DFT results

[DFT-r2SCAN] B2C2Ca (I4/mcm, no. 140): volume per atom = 10.5 Å^3/atom
[DFT-r2SCAN] barium calcium tantalum oxide (BaCaTa2O6) (P4/mmm, no. 123): bulk modulus B = 199 GPa